Simulation summary

According to r2SCAN molecular dynamics, one impact of a neutral 25 eV Ar atom on Si(111), with one H on each top Si atom, after 5.2 exchanges per nm² of H for Br (incident along the normal, aimed at a point 0.1 Å from the highest Si atom, on a line that passes 0.11 Å from H 1.5 Å above the top and 0.10 Å from Si at the top, slab at 0 K, depths below the host's highest atom, negative above it) (remark: one trajectory, not a mean) has a depth coordinate of the projectile at time 35.3 fs of -1.27 Å, a depth coordinate of the projectile at time 47.2 fs of -0.67 Å, a depth coordinate of the projectile at time 154.3 fs of 0.02 Å, a depth coordinate of the projectile at time 260.7 fs of -1.44 Å, a depth coordinate of the projectile at time 300.9 fs of -2.64 Å and a depth coordinate of the projectile at time 357 fs of -4.39 Å.
According to r2SCAN molecular dynamics, one impact of a neutral 50 eV Ar atom on SiO$_{2}$ (α-cristobalite) (101) with 2.4 (CH3)3SiO– and 2.4 OH per nm² (incident along the normal, on a line that passes 1.79 Å from H 0.4 Å above the top and 1.19 Å from H 0.1 Å below the top, slab at 0 K, depths below the host's highest atom, negative above it) (remark: the slab is thin for this impact; one trajectory, not a mean) has a depth coordinate of the projectile at time 0.8 fs of -3.04 Å, a depth coordinate of the projectile at time 5 fs of -2.39 Å, a depth coordinate of the projectile at time 9.2 fs of -1.74 Å, a depth coordinate of the projectile at time 13.4 fs of -1.10 Å, a depth coordinate of the projectile at time 17.7 fs of -0.46 Å and a depth coordinate of the projectile at time 22 fs of 0.18 Å.